DFT results

At the a learned potential, which relaxed it where DFT didn't level, TlRhO$_3$ (R3c) shows a volume, as a learned potential alone relaxes it of 11.45 Å³ per atom, a formation energy, as a learned potential alone relaxes it of -0.836 eV per atom and an energy above rivals, as a learned potential alone relaxes it of 32 meV per atom. According to a learned potential, which relaxed it where DFT didn't, MgZnMo$_3$N$_5$ (P3m1) has a volume, as a learned potential alone relaxes it of 9.70 Å³ per atom, a formation energy, as a learned potential alone relaxes it of -0.583 eV per atom and an energy above rivals, as a learned potential alone relaxes it of 28 meV per atom.